Simulation summary

We ran DFT-r2SCAN on the (100) face of orthorhombic HfSn2O6 [Cmmm] and found that its surface energy is 1.26 J/m².